Computed values

Task: estimate the DD-r2SCANH with spin-orbit coupling result for InLiO2 (space group R-3m).
Answer: energy by which the lowest direct gap exceeds the band gap with the DD-r2SCANH functional 0.14 eV

Q: What does hybrid DFT (HSE06) give for NaYTiNbO6F (space group P4122)?
A: The ΔE_f is -3.14 eV atom⁻¹.

Q: What does DFT (r2SCAN) give for O7Ti2W (space group C2/m)?
A: The shear modulus is 71 GPa and the Young's modulus of elasticity is 184 GPa.

Task: estimate the DFT (r2SCAN) result for the (1-21) surface of MoN4Sc2Zr (space group P-1).
Answer: vacuum work function 2.57 eV

Q: What does DFT (r2SCAN) give for Ir5Ni10OsTe32 (space group C2)?
A: The ΔE_f is -0.24 eV atom⁻¹.

Q: What does r2SCAN+rVV10 give for the (11-2) surface of Hg2In3S12ScSn2 (space group C2/m)?
A: The specific surface energy is 0.49 J m-2.

Task: estimate the DD-RSH-CAM with spin-orbit coupling result for O12Pb3TiZr2 (space group Pc).
Answer: theoretical DD-RSH-CAM E_g(min. direct) − E_g(fundamental) 0.00 eV

Task: estimate the hybrid DFT (HSE06) result for Hf2N3O2Pa (space group Cmcm).
Answer: theoretical electronic band gap 3.54 eV

Q: What does r2SCAN+rVV10, for its lowest face give for KSc2Zr2C3Cl2 (space group R-3m)?
A: The work function is 2.84 eV.

Task: estimate the r2SCAN+rVV10 result for the (001) surface of Cd2HgRb2Te4 (space group I222).
Answer: specific surface energy 0.30 J m-2

Q: What does r2SCAN+rVV10 give for Cs12Ag5BiCuTa5Te24 (space group F222)?
A: The shear modulus is 5 GPa and the Young's modulus of elasticity is 14 GPa.

Q: What does r2SCAN+D4 give for BiSb4Te2 (space group C2/m)?
A: The elongation of the crystal's equilibrium form is 1.44, the flatness of the Wulff construction is 1.18, the area fraction of the dominant facet family in the Wulff shape is 22 %, the weighted surface energy γ̄ (Wulff shape) is 0.33 J m-2, the nanoparticle formation energy (size 5 nm) is 0.012 eV atom⁻¹ and the ECS sphericity is 0.90.